a-InGaZnO4 (low density, 5.24 g/cc), O atom (bonded to 1 Ga and 2 Zn; 3.07 Å from the defect) at an O vacancy (charge +2; the missing O was bonded to 2 Ga and 1 Zn; nearest metals Zn at 2.8 Å, Ga at 3.0 Å, Ga at 3.1 Å, Ga at 3.1 Å and Zn at 3.1 Å) / HSE06 on r2SCAN geometries (remark: such values missed their lab check; a learned potential made the glass; includes a lasting rearrangement of the glass; the sign means little, as η is near 1) / ¹⁷O quadrupolar coupling constant C_Q 5.45 MHz